DFT results

[PBEsol] Ta8V (I4/mmm, tetragonal): elastic constant C33 = 288.0 GPa, elastic constant C44 = 71.56 GPa, Poisson's ratio (Hill average) = 0.351, longitudinal speed of sound in a polycrystal = 4.292 km/s, transverse speed of sound in a polycrystal = 2.056 km/s, elastic Debye temperature = 266.7 K
[AM05] LiFePb2O6 (R3) (remark: doubtful: the result may owe much to the strain of another method's geometry): density of states within about 0.4 eV of the Fermi level = 0.413 states/eV per atom, spin polarisation near the Fermi level = -67.96 %, largest spin moment on one atom = 1.139 μB
[r²SCAN+SOC] AuIr2Si2 (I4/mmm, tetragonal), (101) facet, 3.5 Å thick: work function = 4.49 eV
[r2SCAN] Ti2TaAlC2 (P-3m1), Si substituting for C (next to 3 Ta and 3 Ti), 1 in 16: lattice constant a = 3.104 Å, lattice constant c = 18.81 Å, mean distance from the doped site to its 6 nearest neighbours = 2.327 Å, change in volume per atom = 2.144 %
[PBEsol] Hf2Si2W (P4/mbm, tetragonal), (100) facet, 16.5 Å thick: work function = 4.17 eV
[HSE03] Ga2NbV2 (C2/m, monoclinic): calculated band gap = 0.00 eV
[PBEsol] indium antimonide-IV (Cmcm, orthorhombic), (110) facet, 8.7 Å thick: mean distance to the nearest neighbour = 2.942 Å, distance between the film's outermost nuclei = 8.072 Å, shortest distance between two atoms = 2.875 Å
[PBEsol] Cr2V3 (I4/mmm, tetragonal), (001) facet, 21.8 Å thick: density of states within about 0.2 eV of the Fermi level = 1.069 states/eV per atom
[HSE06] CdMg2Se4Zn (Cm, monoclinic), (010) facet, 6.3 Å thick: calculated smallest direct gap = 3.239 eV
[r2SCAN] Al8Co3RuTa2Ti2 (Fmm2, orthorhombic): density = 6.695 g/cm³, mean distance to the nearest neighbour = 2.584 Å, lattice constant a = 7.745 Å, lattice constant b = 7.781 Å, lattice constant c = 15.66 Å, mean distance from Co to its 12 nearest neighbours = 2.614 Å
[LDA] AuCaSrZn3 (Cm, monoclinic): density of states within about 0.4 eV of the Fermi level = 0.580 states/eV per atom
[MACE-MPA-0 (machine-learned potential)] Cu3SbTe4 (Pmn21, orthorhombic), Sn dopant on a Sb site (Sn_Sb), 1/4 substitution: substitution energy = -0.67 eV
[PBEsol+DMFT] VTe2 (P-6m2): largest lasting moment of a d shell in the paramagnet = 0.894 μB, largest instantaneous moment of a d shell = 2.068 μB
[MACE-MPA-0 (machine-learned potential)] B2 CuPd, Si dopant on a Cu site (Si_Cu), 1/16 substitution: substitution energy = -2.11 eV
[PET-MAD-S 1.6 (machine-learned potential)] SrGeF6 (Fm-3m), (110) surface, 8.9 Å film: surface energy = 0.62 J/m2
[r2SCAN] CoPt3 (I4/mmm), Fe substituting for Co, 1 in 8: density of states within about 0.4 eV of the Fermi level = 0.979 states/eV per atom, spin polarisation near the Fermi level = -23.08 %, net spin moment of the cell = 25.08 μB, largest spin moment on one atom = 3.456 μB
[PBEsol] Al3PtRu2 (P4/mmm, tetragonal): formation energy = -0.82 eV/atom
[PBEsol] InN6Sc2Y3 (C2/m, monoclinic): formation energy = -1.52 eV/atom
[HSE06] F8Ge2Sn (C2/m, monoclinic), sheet, 2-layer: ionization potential = 7.83 eV
[optPBE-vdW] orthorhombic dimolybdenum carbide, Si dopant on a C site (Si_C), 1/8 substitution: density of states within about 0.4 eV of the Fermi level = 0.638 states/eV per atom
[optB88-vdW] Al3N8Sc5 (P4mm, tetragonal): formation energy = -1.82 eV/atom
[AM05] Au3SbBi2 (Cmcm), (100) surface, 20.4 Å film (remark: doubtful: it includes the strain energy of another functional's geometry): surface energy = 0.67 J/m2
[r2SCAN] Sc5Pt4Ga (P4/mmm), neutral Pt-on-Sc antisite (next to 8 Pt and 6 Sc), 40-atom cell, from the pure elements (remark: doubtful): formation energy = 0.84 eV
[PBEsol] AgGaLa6 (I4/mmm, tetragonal), (100) facet, 10.6 Å thick: density of states within about 0.2 eV of the Fermi level = 1.157 states/eV per atom
[LDA] CaCuBi, (110) film, about 9 Å thick, with Ba for the outermost Ca: density of states within about 0.2 eV of the Fermi level = 0.177 states/eV per atom
[SCAN+rVV10] MgV2Cl6 (C2/m) (remark: not the ground state): magnetic moment = 0.67 μB/atom
[PBEsol] Cu5MgO8 (I-4m2, tetragonal), Ag dopant on a Cu site (Ag_Cu) (4-fold site), 1/10 substitution (remark: not the ground state): lattice constant a = 5.870 Å, lattice constant c = 8.406 Å, mean distance from the doped site to its 4 nearest neighbours = 2.115 Å, change in volume per atom = 2.864 %
[HSE06] CSc5 (R-3m, rhombohedral), (11-20) facet, 6.5 Å thick: density of states within about 0.2 eV of the Fermi level = 0.716 states/eV per atom
[WC] Ag2Al2La (I4/mmm, tetragonal): density of states within about 0.4 eV of the Fermi level = 0.647 states/eV per atom
[r2SCAN] B2Ba2NiO6 (C2/m, monoclinic): magnetic moment = 0.18 μB/atom
[r2SCAN] Ga4La3Pd2Pt2 (Immm, orthorhombic): formation energy = -1.00 eV/atom
[HSE06] CuSTeY (R-3m, rhombohedral): calculated widest gap near the Fermi level = 1.984 eV, calculated gap between filled and empty levels = 1.984 eV